First-principles data

compound  method  remark  result
Hg0.25Cd0.5625Mg0.1875S0.6875Se0.3125/Zn0.0625Mg0.9375S0.25Se0.75 on MgS0.125Se0.875(001)  HSE06 with spin–orbit coupling  -  electron barrier from the first layer into the second 1.338 eV; hole barrier from the first layer into the second 0.474 eV; calculated first layer's gap 1.671 eV; calculated second layer's gap 3.483 eV
Sn(100) on MgWO4(−111) (wolframite structure)  r2SCAN+rVV10  this method failed a lab check: a work of adhesion's change between two substrates  work of separation 0.37 J/m²; work of adhesion (at most twice the metal's surface energy) 0.37 J/m²; contact angle 112 degrees
1L-GaS/1L-Sb$_{2}$Te$_{3}$  r2SCAN+rVV10  -  binding energy 13.35 meV/Å²; spacing 3.612 Å; interface dipole 0.001 eV
SiGe(100)/Ag$_{3}$Sn interface  r2SCAN with HSE06 band edges  this method failed its lab check  electron barrier 0.74 eV; hole barrier 0.29 eV
monolayer GeSe on As(0001)  r2SCAN+rVV10  -  unrelaxed work of separation 0.345 J/m²; spacing 3.202 Å; work function of the contact 4.485 eV; change of vacuum level on adding the sheet 0.024 eV
ZrSiO$_{4}$(110) (I4$_{1}$/amd)/SrHCl(001) (P4/nmm) heterojunction  r2SCAN+rVV10 with HSE06 band edges  -  valence offset (film less substrate) -2.51 eV; conduction offset (film less substrate) -1.06 eV
IrSi on Si(110), with segregated In  r2SCAN with HSE06 band edges  this method failed its lab check  electron barrier 0.67 eV; hole barrier 0.45 eV
MgF$_{2}$(110) (P4$_{2}$/mnm) covered by MgAl$_{2}$Se$_{4}$(0001) (R-3m)  r2SCAN+rVV10  -  work of separation 0.22 J/m²; shortest distance across 3.03 Å; interface dipole 0.11 eV
In0.625Ga0.375As/In0.375Al0.625As on In0.375Al0.625As(001)  HSE06 with spin–orbit coupling  -  electron barrier from the first layer into the second 0.772 eV; hole barrier from the first layer into the second 0.397 eV; calculated first layer's gap 0.557 eV; calculated second layer's gap 1.727 eV
ScAl$_{3}$N$_{4}$(010) (Cm) [wurtzite (11-20)]/GaP(110) (F-43m) heterojunction  r2SCAN+rVV10 with HSE06 band edges  -  valence offset (film less substrate) -1.68 eV; conduction offset (film less substrate) 1.15 eV
W(110) deposited on C(111) (diamond structure)  r2SCAN+rVV10  -  spacing 2.03 Å
Si(111)/Zr$_{5}$Si$_{3}$ interface, with P segregated at the interface  r2SCAN with HSE06 band edges  this method failed its lab check  electron barrier 0.48 eV; hole barrier 0.64 eV
MoTe$_{2}$(0001) (P6$_{3}$/mmc) covered by MgH$_{2}$(100) (P4$_{2}$/mnm)  r2SCAN+rVV10  -  work of separation 0.23 J/m²; shortest distance across 3.06 Å; interface dipole 0.17 eV
AlN(0001)/ScIn$_{3}$ interface  r2SCAN with HSE06 band edges  this method failed its lab check  electron barrier 2.43 eV; hole barrier 3.18 eV
ThO$_{2}$(110) (Fm-3m) covered by HfN(100) (Fm-3m)  r2SCAN+rVV10  this method failed a lab check: work of separation  work of separation 1.12 J/m²
P6/mmm MgB2(0001) on P42/mnm MnF2(100)  r2SCAN+rVV10  -  shortest distance across 1.95 Å; interface dipole 0.72 eV